Rb3BaH5 (P6_3/mmc) was studied in LDA, where its density equals 3.39 g/cm³.

Gd3Ni (Pnma) was studied in r2SCAN, where its density equals 8.07 g/cm³, its energy above competing phases equals 0 meV/atom, its cohesive energy equals 4.34 eV/atom and its states at Fermi level equals 1.02 per eV per atom.

Ca4PtO6 (C2/m) was studied in r2SCAN, where its density equals 4.98 g/cm³ and its cohesive energy equals 5.32 eV/atom.

BaPtSi3 (I4mm) was studied in PBE, where its density equals 6.96 g/cm³, its energy above competing phases equals -40 meV/atom, its cohesive energy equals 4.84 eV/atom and its states at Fermi level equals 0.34 per eV per atom.

Heusler LaAu2In (Fm-3m) was studied in PBE, where its density equals 11.29 g/cm³, its energy above competing phases equals -44 meV/atom, its cohesive energy equals 3.87 eV/atom and its states at Fermi level equals 0.49 per eV per atom.

Within r2SCAN, Co2Ga3 (P-3m1) is found to have a density of 8.06 g/cm³, an energy above competing phases of 33 meV/atom, a cohesive energy of 3.76 eV/atom and a states at Fermi level of 0.62 per eV per atom.

La2CI2 (R-3m) was studied in r²SCAN+rVV10, where its density equals 5.73 g/cm³, its energy above competing phases equals 168 meV/atom and its cohesive energy equals 4.91 eV/atom.

Within r2SCAN, CaAuPb (P-6m2) is found to have a density of 9.72 g/cm³, an energy above competing phases of -21 meV/atom, a cohesive energy of 3.44 eV/atom and a states at Fermi level of 0.26 per eV per atom.

Y2CuO2Cl3 (P2_1/m) was studied in r²SCAN+rVV10, where its density equals 4.04 g/cm³, its energy above competing phases equals 72 meV/atom and its cohesive energy equals 5.53 eV/atom.

LiPt (P-6m2) was studied in r2SCAN, where its density equals 12.34 g/cm³, its energy above competing phases equals -72 meV/atom, its cohesive energy equals 4.27 eV/atom and its states at Fermi level equals 0.28 per eV per atom.

Within r2SCAN, NiIn2 (I4/mmm) is found to have a density of 8.20 g/cm³, an energy above competing phases of 2 meV/atom, a cohesive energy of 3.34 eV/atom and a states at Fermi level of 0.41 per eV per atom.

Within r²SCAN+rVV10, CaAlTeI3 (P21/m) is found to have a density of 4.20 g/cm³, an energy above competing phases of 91 meV/atom and a cohesive energy of 3.29 eV/atom.

BaCaSb (I4/mmm) was studied in PBE, where its density equals 4.36 g/cm³, its energy above competing phases equals -58 meV/atom, its cohesive energy equals 3.12 eV/atom and its states at Fermi level equals 0.27 per eV per atom.

Within r2SCAN, Ac2Sn2O7 (Fd-3m) is found to have a density of 8.18 g/cm³, an energy above competing phases of -105 meV/atom and a cohesive energy of 5.80 eV/atom.

Within r²SCAN+rVV10, Tl2Ag2SiS4 (Ibam) is found to have a density of 6.23 g/cm³, an energy above competing phases of -10 meV/atom and a cohesive energy of 3.65 eV/atom.

Zr2CuSbP2 (R3m) was studied in r2SCAN, where its density equals 6.01 g/cm³, its energy above competing phases equals 112 meV/atom, its cohesive energy equals 5.02 eV/atom and its states at Fermi level equals 0.38 per eV per atom.